Calculated properties

At the transition-state theory on ωB97M-V//r2SCAN+rVV10 level, the reaction N-WCl4* + N2H4 → N-WCl3(NHNH2)* + HCl (co-reactant's ligand exchange; following N-H* + WCl5 → N-WCl4* + HCl; the grafted W is bonded to one N of the surface; one surface proton has also moved) on β-Si3N4(0001) surface with 6.0 NH2/nm² and 6.0 NH/nm² (cell cross-section 1.50 nm² parallel to the surface) (remark: r2SCAN+rVV10 missed its lab check on barriers; a lower path may exist; the products lie above the transition state) shows a log10 of the rate constant in s⁻¹ from the adsorbed state at 400 °C of 5.2.
According to rev-vdW-DF2 on r2SCAN+rVV10 geometries, the reaction Ge-Se + H2O → Ge-OH + H-Se of one molecule with one Ge-Se bond in a-GeSe (arithmetic mean across 2 typical bonds) (remark: barely checked against measurements; a learned potential made the glass; probably about 0.2 eV too low, to judge by coupled cluster on molecules; many such bonds gave no path) has a relative TS energy ΔE_TS (w.r.t. the gas-phase reactant and guest-free glass) of 1.44 eV.
At the rev-vdW-DF2 level, the reaction CFO* → CO* + F* on Rh(100) (remark: the saddle is mainly another motion than the bond's breaking) shows a breaking C-F bond distance at the TS of 1.43 Å, a rigid-slab imaginary frequency at the first-order saddle point, given as a positive number of 35 1/cm, a net charge on the adsorbate at the saddle point (Bader partitioning) of -0.37 e and a ZPE difference between transition state and initial state of -0.01 eV.
At the LAK with a full core hole on r2SCAN geometries level, an O atom (neighbours Ga at 1.89 Å (which has 4 O), Ga at 1.91 Å (4 O), Ga at 1.92 Å (4 O), Zn at 2.41 Å (4 O)) in non-crystalline Ga-Zn oxide of metal composition Ga:Zn = 2:1 (sample 7, generated by quenching, no defect introduced, smeared by 1 eV, energy axis anchored to the peak position measured for ZnO) (remark: such values missed their lab check; a learned potential made the glass) shows a leading-edge position of the O K-edge XAS at σ_abs = 0.25 Mb of 533.43 eV, a center of gravity of the O K-edge absorption from 528 to 548 eV of 538.50 eV and a photon energy at the only peak of the oxygen K-edge X-ray absorption spectrum of 535.6 eV.
According to harmonic transition-state theory on RPBE//rev-vdW-DF2, SiI3OC(CH3)(CHC(CH3)(O))* → SiI2OC(CH3)(CHC(CH3)(O))* + I* on Co/Si-terminated CoSi2(110) (remark: a lower, chelated state may have been missed; the saddle has no imaginary mode on a rigid slab; the reactant is unbound in this method, so this means little) has a log10(k_f/s⁻¹) at 200 °C of 8.2, a log10(k_f/s⁻¹) at 300 °C of 9.0 and a log10(k_f/s⁻¹) at 400 °C of 9.6.
At the LAK on r2SCAN geometries level, an In atom (bonded to 6 O; 3.71 Å from the defect) at an O vacancy holding one H (charge -1; as H on metal; the missing O was bonded to 2 In and 1 Zn; nearest metals In at 1.4 Å, In at 2.0 Å, Zn at 3.1 Å, Zn at 3.2 Å and In at 3.7 Å) in non-crystalline In-Zn oxide of metal composition In:Zn = 2:1 (remark: such values missed their lab check, which had only other elements; a learned potential made the glass; metals trap two of the electrons, and in HSE06 such forms are almost never as stable as charge +1; includes a lasting rearrangement of the glass) shows a C_Q(¹¹⁵In) of 202 MHz.
According to LAK on r2SCAN geometries, the nearest metal to an H on metal at interstitial H (charge -1) in amorphous In-Ga oxide (In:Ga = 1:5) (remark: such values missed their lab check; a learned potential made the glass; some sites include a lasting rearrangement of the glass; most sites probably have a lower form) has a mean absolute quadrupolar coupling constant C_Q (e²qQ/h) of ⁷¹Ga over the 4 sites with 5 O and 1 H neighbours of 16.4 MHz.
According to B3LYP-D4/C-PCM with no outer waters, the monocation [Ge(C2H5NO2)(OH)(H2O)]⁺ in water solution (trigonal pyramidal, singlet, ligand bound by 1 carboxyl O, protonated at amine N; ligand, in any protonation state: glycinate) has a highest ν_harm of 3774 1/cm.
At the r2SCAN+rVV10 level, a polar tetragonal (P4mm) PbZr0.5Ti0.5O3(001) slab between the (001) faces of two short-circuited nickel electrodes (film thickness 17 cation planes ending in (Zr,Ti)O2, alloy treated as ordered, fcc Ni matched to the film, single-domain model with abrupt interfaces) (remark: not checked against measurements; carriers spilled into the film in r2SCAN+rVV10, so barriers and fields reflect a pinned band edge, not the interface) shows an out-of-plane internal field E_int in the film (positive if parallel to the polarization) of -5.0 MV/cm.
According to LAK on r2SCAN geometries, an In atom (bonded to 6 O; 3.79 Å from the defect) at interstitial H (charge +1; as a hydroxyl; nearest metals Zn at 2.5 Å, In at 2.7 Å, Zn at 3.0 Å, Zn at 3.1 Å and Ga at 3.4 Å) in low-density amorphous InGaZnO4 (5.24 g/cm³) (remark: such values missed their lab check, which had only other elements; a learned potential made the glass; includes a lasting rearrangement of the glass) has a C_Q(¹¹⁵In) of -106 MHz.
At the PBEsol on HSE06 geometries level, the point defect Co(i) in ZB gallium(III) arsenide (charge +1, spin 1, about Td symmetry, nucleus: Co with 4 Ga at 2.57 Å and 6 As at 2.83 Å, part of the defect and with the most spin) shows a spin density integrated over the atom's Voronoi cell of 1.640 electrons.
According to PBEsol on HSE06 geometries, Au on Si's site next to In on Si's site in diamond cubic Si (Fd-3m) (charge +1, spin 1/2, about Cs symmetry, nucleus: Si with 4 Si at 2.35 to 2.36 Å, 3.73 Å from the atom with the most spin, mean of 2 alike) (remark: the isotropic part lacks core polarization) has a ²⁹Si isotropic hf coupling (A_xx + A_yy + A_zz)/3 of -11.1 MHz and a ²⁹Si anisotropic hyperfine parameter b (with A∥ = a + 2b) of -3.50 MHz.
According to DFT-HSE06, Sn on Y's site in cubic Y2O3 (Ia-3) (on the Y site with 6 O neighbours at a mean 2.28 Å, net spin 0 μB at charge -1 and 1 μB at charge -2) (remark: one charge is never the lowest (negative U); the host also self-traps holes; such energies were too low in their lab check) has an E_em for hole capture at q = -2 (vertical, if radiative) of 3.96 eV.
According to r2SCAN on r2SCAN+rVV10 geometries, a surface O atom (bonded to H and Ga; accepting an H bond from O, donating an H bond to Cl; 0.1 Å below the adsorbate-free surface's top heavy atom) beside the adsorbed product of the step O-H* + Si2Cl6 → O-Si(SiCl3)Cl2* + HCl (SiCl3 = trichlorosilyl) on GaN(0001), with OH on three in four of the top Ga atoms and H2O on the rest (coverage 0.95 per nm²) (remark: the slab has an unscreened polarization field; the surface is metastable, as it has a lower form; the product may have lower forms) has a ground-state q_Bader(O) of -1.29 e and a QTAIM charge of O in the presence of the core hole, including the hole's charge of -0.85 e.
According to PBE0-D3(BJ)/SMD//B3LYP-D4, the aqueous cleavage of the Si-O bond of Si(CH3)(OH)2-OSiH3 (a cluster model of a low-k organosilicate) by H2O2 (keeping its O-O bond) (plus 3 explicit H2O, etchant conc. 1 M, proceeding associatively) (remark: this method missed its lab check; in ωB97M-V/SMD it lies below a neighboring minimum, so is no barrier from that side) has a Gibbs free energy of the first transition state (Si-O bond formation and 2 H transfers) relative to the separated reactants at 25 °C of 90.8 kJ/mol and a relative free energy of the second transition structure (H transfer) at 25 °C, with the sum of the isolated reactants set to zero of 94.6 kJ/mol.
According to DLPNO-CCSD(T)/CBS//B3LYP-D4 plus ωB97M-V/SMD solvation, the aq. reaction producing CH3(NH2) + SiF4 from SiF3(NHCH3) + HF (undissociated solutes at 1 mol L⁻¹ in pure water, no explicit solvent molecules) (remark: checked against only a few measurements; the continuum hydrates HF too weakly) has a Δ_rG(25 °C) of -54.4 kJ/mol.
At the rev-vdW-DF2 level, solid OsOF5 (molecular crystal, space group Pna21, 4 formula units per primitive cell) shows a ρ_calc of 5.055 g/cm3, a lattice constant along the shortest cell axis of 4.973 Å, a middle lattice constant of 8.559 Å, a max(a, b, c) of 9.300 Å and a lowest zone-centre optical phonon wavenumber of 27 1/cm.
According to r2SCAN+rVV10, the band of the symmetric N-C stretch of CH3 bonded to N (one mode per cell) at the reacting site after the step SiMe3(NMe2) → SiMe3* + NMe2* on Mo(110), with half a layer of O in threefold hollows (2×1) (1.1 nm² cell) (remark: not checked against measurements; the product may have lower forms) has an IR intensity per cell with the field normal to the surface of 13 km/mol.
At the HSE06 ΔSCF on r2SCAN+rVV10 geometries level, an O atom (in CHCoO2; bonded to C and Co; one of 2 alike) of the adsorbed product of the step O-Co(C5H5)* + HCOOH → O-Co(O2CH)* + CpH (earlier: CoCp2 binds at O-H and loses Cp as CpH) on OH-terminated α-cristobalite SiO2(101) bearing 4.9 single Si–OH groups per square nanometer (adsorbed at an areal density of 0.61/nm²) (remark: its lab check passed, but had no case like this; the product may have lower forms) shows a BE(O 1s) relative to E_vac of the surface prior to adsorption (single-line experimental calibration) of 538.14 eV and an E_B(O 1s) − E_B(substrate O 1s) of 0.19 eV.
At the r2SCAN+rVV10 level, one Ar atom on free-standing monolayer 1H-MoS2 with a vacancy of one Mo and three of its S neighbours (cut from the upper face) (trapped in its well within the hole) (remark: the defect has reconstructed, with an atom moved to another site) shows a z coordinate above the sheet's mid-plane of 3.51 Å, a distance to the centre of the defect measured parallel to the sheet of 1.73 Å, an AIM atomic charge q(Ar) of -0.01 e, a distance from the guest Ar to the nearest Mo atom in the sheet of 4.15 Å, a distance from the guest Ar to the nearest S atom in the sheet of 3.72 Å and a pore dilation, mean in-plane movement of the nearest Mo atoms away from the guest of 0.00 Å.
According to r2SCAN+rVV10, diamond(111), with one H on each top C atom, after replacing 4.6 H per nm² by Cl (simulation cell with a 0.88 nm² cross-section parallel to the surface) (remark: from a provisional projection) has a mean ICOHP of the intact C–C back bonds before modification, for surface C bonded to 1 Cl of the added atoms of -10.78 eV and a final-state average ICOHP of the unbroken back bonds to C of surface C atoms having 1 added Cl neighbours of -10.88 eV.
At the PBEsol on HSE06 geometries level, a nearest-neighbor N(i)–B(Al) pair in wurtzite aluminium nitride (charge 0, spin 1/2, about Cs symmetry, nucleus: N with 1 N at 1.36 Å, 1 B at 1.51 Å and 3 Al at 2.07 to 2.29 Å, part of the defect and with the most spin) shows an isotropic ¹⁴N hfcc of 14.2 MHz, an axial part b of the ¹⁴N hyperfine interaction (A∥ = a_iso + 2b) of 27.6 MHz, a quadrupolar coupling constant C_Q for nitrogen-14 of -4.42 MHz and a spin density integrated over the atom's Voronoi cell of 0.517 electrons.
At the r2SCAN on HSE06 geometries level, Sr on Hf's site next to interstitial Cu in monoclinic HfO2 (P21/c) (charge 0, spin 1/2, about C1 symmetry, nucleus: O with 1 Cu at 1.90 Å, 2 Hf at 2.11 to 2.12 Å and 1 Sr at 2.42 Å, 1.9 Å from the atom with the most spin) (remark: in a test radical the isotropic part was over 25% off the all-electron value) shows a ¹⁷O A_iso of -33.3 MHz and a uniaxial hyperfine constant b of the oxygen-17 nucleus (A∥ = a + 2b) of -18.4 MHz.
At the LDA on r2SCAN+rVV10 geometries level, an isolated slab with 6 metal-atom layers built from bulk ferroelectric Pca21 Hf0.5Zr0.5O2 in the (010) orientation (polar axis c, Hf and Zr in alternate planes, 2×1 cell, bare, doped with 2 Y for Hf and 1 O vacancy per 53 Å² cell, dopants in the outermost cation layer) (remark: not checked against measurements) shows a solution energy E_sol with respect to C-type Y2O3 and monoclinic HfO2 of -0.269 eV per Y and a doping-induced shift of the dopant-side vacuum level relative to the far-side vacuum level of -1.53 eV.
At the RPBE on rescaled rev-vdW-DF2 geometries level, Ir-substituted NiAl(100) (Al-terminated, one Al → Ir, site depth 2.9 Å) (remark: the same calculation in rev-vdW-DF2 missed its lab check on pure metals) shows a segregation energy relative to the equivalent site 5.7 Å below the surface (negative if this site is favored) of -0.69 eV.
At the DD-PBE0 on r2SCAN geometries level, an extra Pt atom in hydrogenated amorphous silicon carbonitride (SiCN:H) with 39% H (charge +2, Fermi level at mid-gap, mean over cells' lowest sites) (remark: not checked against measurements; the glass is a bond-switching model; the glass settled further in some cells) shows a solution energy relative to a free platinum atom of -1.54 eV.
At the DFT-r2SCAN level, the point defect Tc(Cd) in zinc-blende cadmium(II) telluride (total magnetization (μB): 4 for q = +1, 5 for q = 0) (remark: the spin is unsure; such energies were too low in their lab check) shows a vertical PL energy, conduction band electron captured by the defect at q = +1 of 0.73 eV and an E_opt (vertical), hole photoionization to the valence band from charge +1 of 0.45 eV.
At the LAK on r2SCAN geometries level, an In atom (bonded to 6 O at 2.07 to 2.35 Å) in non-crystalline In-Ga oxide of metal composition In:Ga = 3:1 (quenched, defect-free, sample ID 5) (remark: such values missed their lab check, which had only other elements; a learned potential made the glass) shows a C_Q(¹¹⁵In) of -205 MHz.
According to r2SCAN+rVV10, a single Ni adatom on bare ZrN(100) (remark: the program warned about an electronic state) has a d_min(adatom–N) at the lowest-energy adsorption site of 1.83 Å, an adatom height at the lowest-energy site, relative to the outermost atom of the clean surface of 1.62 Å, a Bader charge at the most stable site of -0.58 e and an adatom local spin magnetic moment, magnitude, by Hirshfeld analysis at the energetically most favorable site of 0.88 μ_B.
According to DFT-HSE06, an O vacancy near the interface of amorphous Al2O3 on amorphous SiO2 (2.6 Å into the amorphous Al2O3 from interface 1) (remark: one site in one model; a metastable level; the glass itself may hold the carrier; this method missed its lab check) has an E_t − E_v (-1/-2), a-Al2O3 of 4.93 eV.
According to r2SCAN+rVV10, the reaction Te(C2H5)2(g) → TeC2H5* + C2H5* (dissociative adsorption; TeC2H5 goes to the Ga atom and C2H5 to the P atom) at two bonded surface atoms (bare Ga and bare P) on clean GaP(110) (1.25 nm² cell) has a length of the newly formed Te–Ga bond in the product of 2.58 Å and a length of the newly formed C–P bond in the product of 1.86 Å.
According to r2SCAN+rVV10, a 6-atom Sb cluster on TiN(111) terminated by a complete O layer at the positions of the next N layer (most stable configuration found, no reaction with the surface) (remark: this method missed its lab check; an idealized termination) has an E_b = [n E_adatom/slab − E_cluster/slab − (n − 1) E_slab]/n of 1.80 eV, an energy cost of splitting off one atom as an isolated adatom of 1.74 eV, an average energy per atom needed to remove all atoms of the cluster from the surface to vacuum as free atoms of 2.44 eV, a fragmentation energy into adsorbed clusters of 4 and 2 atoms of 1.61 eV and a fragmentation energy into adsorbed clusters of 3 and 3 atoms of 1.30 eV.